## Ru(0001), with a full layer of H in fcc hollows versus amorphous SiO2 with 4.1 OH per nm², initial uptake of HfCl4 after the inhibitor (dimethylamino)trimethylsilane (100 Pa; a full layer wherever it stays), under 10 Pa of precursor
transition-state theory on optB88-vdW//r2SCAN+rVV10 (no better than guessing on published processes) results
remark: r2SCAN+rVV10 missed its lab check on sticking probabilities; first steps on ideal surfaces, not a film's selectivity; one patch of a glass that a learned potential made; the limits are for a further step that takes 1 s or no time; the slab has a lower form; this approach missed its lab check on selectivity; uptake on SiO2 may be too high
lower limit of log10 of the uptake rate on H-covered Ru over that on SiO2 (150 °C): -5.2
lower limit of log10 of the uptake rate on H-covered Ru over that on SiO2 (250 °C): -6.5
upper limit of log10 of the uptake rate on H-covered Ru over that on SiO2 (150 °C): -0.1
upper limit of log10 of the uptake rate on H-covered Ru over that on SiO2 (250 °C): 0.1